Computed values

Formula, System, Functional, Remark, Zr 3d5/2 binding energy shift relative to the substrate peak [eV]
"ZrO2(-111) (monoclinic, clean surface)", "surface Zr atom (bonded to 6 O, and to N of the adsorbate; 0.9 Å below the adsorbate-free surface's top heavy atom; one of 2 alike) beside intact adsorbed SiH(NMe2)3, adsorbed at an areal density of 0.75/nm²", PBEsol ΔSCF on r²SCAN+rVV10 geometries, "its lab check passed, but had no case like this; less sure, as electrons probably drifted into a level that the hole pulls down; less sure for a transition metal in a compound", -0.27